DFT results

## O at an interstitial site in amorphous InGaZnO4 formed by cooling at 270 K/ps, at a site where it rests at charge 0 as a peroxide ion, with O bonded to Ga at 1.98 Å, Ga at 2.12 Å, and O bonded to In at 2.09 Å, In at 2.22 Å
HSE06 (relaxed in HSE06) results
remark: a learned potential made the glass; not checked against measurements, and a related check on crystals missed; one site in one model; a lower form of another sort isn't counted
trap depth Ec − Et (0/-): 0.77 eV
trap depth Ec − Et (-/2-): 1.80 eV
trap level Et − Ev (0/-): 1.63 eV
trap level Et − Ev (-/2-): 0.60 eV